| Crystal | Space group | Theory | Remark | Highest Γ-point phonon frequency [cm⁻¹] |
|---|---|---|---|---|
| Ru2MoGe2Si4 | Cm | PET-OMAD-S (machine-learned potential) | without LO-TO splitting | 438 |